Computed values

DFT (r2SCAN) run on NiAl, (11-20) film, about 8 Å thick ({110} on the underlying cubic axes), with Ga for the outermost Al finished: density of states within about 0.2 eV of the Fermi level = 0.574 states/eV per atom
DFT (PBEsol) run on rutile-type RuO₂, (100) surface plane, 11.2 Å slab finished: density of states within about 0.2 eV of the Fermi level = 0.588 states/eV per atom